Calculated properties

[r²SCAN+rVV10] SbH3 adsorbed on the clean Cu(111) surface, coverage 1.14 per nm², intact (remark: at best metastable, as a reacted form is lower in r2SCAN+rVV10): shortest adsorbate–surface Sb–Cu distance = 2.50 angstrom, largest-magnitude change in Sb-H bond length on adsorption (signed) = -0.007 angstrom